{"formula": "SrPdBr₆", "sg": "R3̄, No. 148", "xc": "N12", "lowest zone-center optical phonon frequency (negative if imaginary) [cm-1]": 47.06}
{"formula": "TiNH", "sg": "F4̄3m, No. 216", "xc": "DFT (r2SCAN)", "lowest zone-center optical phonon frequency (negative if imaginary) [cm-1]": -75.17}